{"compound": "Ti5Te8", "space_group": "C2/m", "system": "(20-1) surface", "method": "DFT-r2SCAN", "surface energy σ [J/m²]": 0.4}
{"compound": "(1 1 0) Zn2SiO4 surface", "space_group": "I-42d, No. 122", "method": "DFT-r2SCAN", "surface energy σ [J/m²]": 1.1}
{"compound": "(1 0 3) LaGa2Al2 surface", "space_group": "I4/mmm, No. 139", "method": "DFT-r2SCAN", "surface energy σ [J/m²]": 0.8}
{"compound": "(0 1 0) Zn3TeS2 surface", "space_group": "Cc, No. 9", "method": "DFT-r2SCAN", "surface energy σ [J/m²]": 0.4}
{"compound": "(1 0 0) FeSbTe surface", "space_group": "P21/c, No. 14", "method": "DFT-r2SCAN", "surface energy σ [J/m²]": 0.5}
{"compound": "La3Sb5O12", "space_group": "I-43m", "system": "(211) surface", "method": "DFT-r2SCAN", "surface energy σ [J/m²]": 0.8}
{"compound": "(3 1 1) L21 Fe2TiSi surface", "system": "no spin", "method": "DFT-r2SCAN", "surface energy σ [J/m²]": 3.7}
{"compound": "(1 0 0) tetragonal NaNbO3 surface", "space_group": "P4/mbm, No. 127", "method": "DFT-r2SCAN", "surface energy σ [J/m²]": 1.0}
{"compound": "(1 1 0) zinc blende Ge0.5Si0.5 surface", "method": "DFT-r2SCAN", "surface energy σ [J/m²]": 1.4}
{"compound": "(01-12) Cs2HfTe3O12 surface", "space_group": "R-3m, No. 166", "method": "DFT-r2SCAN", "remark": "may be polar", "surface energy σ [J/m²]": 1.4}
{"compound": "(1 0 3) ordered Mg0.25Zn0.75Se surface", "space_group": "I-42m, No. 121", "method": "DFT-r2SCAN", "surface energy σ [J/m²]": 0.6}
{"compound": "(1 0 0) BaGeS3 surface", "space_group": "P21/c, No. 14", "method": "r2SCAN+rVV10", "surface energy σ [J/m²]": 0.4}
{"compound": "AgCuAl2Te4", "space_group": "I-4", "system": "(110) surface", "method": "DFT-r2SCAN", "surface energy σ [J/m²]": 0.5}
{"compound": "(1 1 1) YTaN2 surface", "space_group": "Pnma, No. 62", "method": "DFT-r2SCAN", "surface energy σ [J/m²]": 1.8}
{"compound": "Sr2YNbO6", "space_group": "P21/c", "system": "(010) surface", "method": "DFT-r2SCAN", "surface energy σ [J/m²]": 1.2}
{"compound": "(10-11) Hf2ZnN surface", "space_group": "P63/mmc, No. 194", "method": "DFT-PBEsol", "surface energy σ [J/m²]": 1.9}
{"compound": "(1 1 0) PrFe4B4 surface", "space_group": "P42/n, No. 86", "method": "DFT-r2SCAN", "surface energy σ [J/m²]": 2.1}
{"compound": "(01-12) Hf3Rh2C2 surface", "space_group": "P-3m1, No. 164", "method": "DFT-r2SCAN", "surface energy σ [J/m²]": 1.6}
{"compound": "(1 0 0) Zn2NCl surface", "space_group": "Pna21, No. 33", "method": "DFT-r2SCAN", "surface energy σ [J/m²]": 0.7}
{"compound": "(5 1 -2) CuCdGaS3 surface", "space_group": "Cm, No. 8", "method": "DFT-r2SCAN", "surface energy σ [J/m²]": 0.5}
{"compound": "(0 0 1) Fe3Ni12Zn surface", "space_group": "P4/mmm, No. 123", "method": "DFT-r2SCAN", "surface energy σ [J/m²]": 2.2}
{"compound": "Fe5SiB2", "space_group": "I4/mcm", "system": "(105) surface", "method": "DFT-r2SCAN", "surface energy σ [J/m²]": 2.5}
{"compound": "(0 1 0) La2GeAs surface", "space_group": "Cmcm, No. 63", "method": "DFT-r2SCAN", "surface energy σ [J/m²]": 0.7}
{"compound": "(1 1 -2) W2N3 surface", "space_group": "Cm, No. 8", "method": "DFT-r2SCAN", "surface energy σ [J/m²]": 2.3}
{"compound": "gupeiite (Fe3Si)", "system": "(1 1 0) surface plane", "method": "DFT-r2SCAN", "surface energy σ [J/m²]": 2.1}
{"compound": "ZrFe4Si2", "space_group": "Pnnm", "system": "(110) surface", "method": "DFT-r2SCAN", "surface energy σ [J/m²]": 2.1}
{"compound": "(12-32) La3YO6 surface", "space_group": "R-3, No. 148", "method": "DFT-r2SCAN", "surface energy σ [J/m²]": 1.1}
{"compound": "(1 1 3) NbMn2Ni9 surface", "space_group": "P4/mmm, No. 123", "method": "DFT-r2SCAN", "surface energy σ [J/m²]": 2.2}
{"compound": "(2 2 1) YNi4Si surface", "space_group": "Cmmm, No. 65", "system": "no spin", "method": "DFT-r2SCAN", "surface energy σ [J/m²]": 2.0}
{"compound": "(3 1 0) V-phase Sc2AlSi2 surface", "method": "DFT-r2SCAN", "surface energy σ [J/m²]": 1.3}
{"compound": "(1 0 2) chalcopyrite CdSiAs2 surface", "method": "r2SCAN+rVV10", "surface energy σ [J/m²]": 0.8}
{"compound": "(1 0 3) LaCuOSe surface", "space_group": "P4/nmm, No. 129", "method": "DFT-r2SCAN", "surface energy σ [J/m²]": 0.7}